Calculated properties

When gaseous AcOtBu (name: tert-butyl acetate) is calculated with CCSD(T)//ωB97X-D3(BJ) (remark: not checked against measurements; the ion is at best metastable), the adiabatic electron affinity (the anion is in loosely held pieces) is -0.21 eV and the anion vertical detachment energy (the anion is in loosely held pieces) is 3.08 eV.
We ran r2SCAN-D4//ωB97X-D3(BJ) on gaseous WF(NH2) (name: amidofluorotungsten) (remark: not checked against measurements; a ground state's spin is unsure; this method's vertical and adiabatic electronic energies are in an impossible order, so at least one is poor) and found that its adiabatic electron affinity is 0.88 eV.
When gaseous TePh2 (name: diphenyltellurium) is calculated with ωB97M-V//ωB97X-D3(BJ) (remark: not checked against measurements; the ion is at best metastable), the adiabatic electron affinity is -0.05 eV and the anion vertical detachment energy is 1.38 eV.
We ran ωB97M-V//ωB97X-D3(BJ) on gaseous Mn(CO)(NH3) (name: ammine(carbonyl)manganese) (remark: not checked against measurements; spin-contaminated; a ground state's spin is unsure) and found that its adiabatic electron affinity is 0.16 eV.
When gaseous AuBr2 (name: gold dibromide) is calculated with ωB97M-V//ωB97X-D3(BJ), the adiabatic electron affinity is 4.43 eV.
When gaseous GaMe2(NC4H8) (name: dimethyl(pyrrolidino)gallium) is calculated with CCSD(T)//ωB97X-D3(BJ) (remark: not checked against measurements; the ion is at best metastable), the adiabatic electron affinity is -0.13 eV and the anion vertical detachment energy is 0.68 eV.
We ran B2GP-PLYP-D3(BJ)//ωB97X-D3(BJ) on gaseous Hf(O)H (name: hydridooxohafnium) (remark: this method's mean absolute error is over its lab check's limit) and found that its adiabatic electron affinity is 1.42 eV.
We ran r2SCAN-D4//ωB97X-D3(BJ) on gaseous TeMePh (name: methyl(phenyl)tellurium) (remark: not checked against measurements; the ion is at best metastable) and found that its adiabatic electron affinity (the anion is in loosely held pieces) is 0.17 eV and its anion vertical detachment energy (the anion is in loosely held pieces) is 2.14 eV.
When gaseous IrCl2Br2 (name: dibromodichloroiridium) is calculated with r2SCAN-D4//ωB97X-D3(BJ) (remark: not checked against measurements; a ground state's spin is unsure; this method's vertical and adiabatic electronic energies are in an impossible order, so at least one is poor), the adiabatic electron affinity is 4.28 eV.